Computed values

We ran r2SCAN+rVV10//rev-vdW-DF2 on the reaction CH2CHCH2* → CH2CHCH* + H* on Ni/Si-terminated NiSi(010) (axes b < a < c) (remark: not checked against measurements) and found that its reaction energy E_rxn, non-interacting separate adsorbates is 0.05 eV.

We ran rev-vdW-DF2 on the reaction AlH(Cp)* → Al(Cp)* + H* on Al/Ru-terminated RuAl(110) (remark: this method puts whole depositions too far uphill; an adsorbate's ring lies on the surface, and has nearly left its metal) and found that its reaction energy E_rxn, non-interacting separate adsorbates is 0.09 eV.

When the reaction Si-H + HCl → Si-Cl + H2 of one molecule with one Si-H bond in amorphous Si52N56H16 (a model of Si-rich SiN:H at 13 at.% H concentration) (site-averaged over 3 representative bonds) is calculated with r2SCAN on r2SCAN+rVV10 geometries (remark: the same calculation in r2SCAN+rVV10 missed its lab check on reaction energies; the glass is a bond-switching model; many such bonds gave no path), the reaction energy ΔE (from the isolated molecule and bare glass, byproduct released as gas, negative if favorable) is -0.27 eV.

We ran r2SCAN+rVV10//rev-vdW-DF2 on C2H5(a) → C2H4(a) + H(a) on the Rh(100) facet (remark: not checked against measurements) and found that its reaction energy E_rxn, non-interacting separate adsorbates is -0.48 eV.

When Al(N(CH3)2)F2* → AlF2* + N(CH3)2* on the Al-terminated Ni2Al3(10-11) surface is calculated with RPBE//rev-vdW-DF2 (remark: this method puts whole depositions too far uphill), the reaction energy E_rxn, non-interacting separate adsorbates is 0.24 eV.

We ran ωB97M-V//r2SCAN+rVV10 on the etch step *Zn + *SH + HI(g) → *Zn-I + H2S(g) (HI turning SH into H2S) on cubic (zinc-blende) ZnS(110) with one H2S per top Zn, 1/3 dissociated as SH + H (surface unit cell of 1.22 nm²) (remark: not checked against measurements) and found that its E_rxn, isolated reactants to isolated products is -0.70 eV, its lowest reaction energy found among the sites, separated reactants to separated products is -0.71 eV and its reaction energy from the separated reactants to the adsorbed products, before desorption is -0.15 eV.

When the reaction cyclo[C(CH3)(SiH3)CHCHCHCH]* → (MeCp)* + SiH3* on Si-terminated ZrSi2(021) (axes c < a < b) is calculated with RPBE//rev-vdW-DF2 (remark: not checked against measurements), the reaction energy E_rxn, non-interacting separate adsorbates is -1.26 eV.

We ran HSE06-D3(BJ)//r2SCAN+rVV10 with a ωB97M-V cluster correction on the etch step (*Si)2(*SiH)SiH + H(g) → (*Si)(*SiH)SiH2 + *Si• (H• breaking the Si-Si back bond; biaxially strained by -2%) on H-terminated Si(100)-(2×1) (one H per dimer atom) (1.14 nm² supercell) (remark: not checked against measurements) and found that its ΔE (separated reactants → product) is -0.93 eV.